{"compound": "Ag₅TeS₆", "space_group": "#12", "method": "DFT-r2SCAN", "mean interband ε2 from 800 to 2500 nm": 21}
{"compound": "ordered Rb₁.₅Li₀.₅MnCl₄", "space_group": "#164", "method": "r2SCAN+U+rVV10", "electrons per atom (filled shells, Rb 4p)": 6.0, "band centre from the valence band top (filled shells, Rb 4p) [eV]": -9.24, "electrons per atom (filled shells, Mn 3d)": 5.2, "band centre from the valence band top (filled shells, Mn 3d) [eV]": -2.40, "electrons per atom (filled shells, Cl 3p)": 5.7, "band centre from the valence band top (filled shells, Cl 3p) [eV]": -1.87}
{"compound": "C16H15NO3S2", "space_group": "P-1", "method": "r2SCAN+rVV10 shifted to the HSE06 gap", "refractive index at long wavelengths": 1.80, "electronic permittivity": 3.23, "refractive index at 589 nm": 1.87, "birefringence at long wavelengths": 0.395, "birefringence at 589 nm": 0.507, "Abbe number": 12}
{"compound": "Y₄PdIn₃", "space_group": "#123", "method": "DFT-r2SCAN", "absorption of a small sphere in water (400 to 700 nm) [μm²/μm³]": 17, "absorption of a small sphere in water (700 to 1350 nm) [μm²/μm³]": 6.1}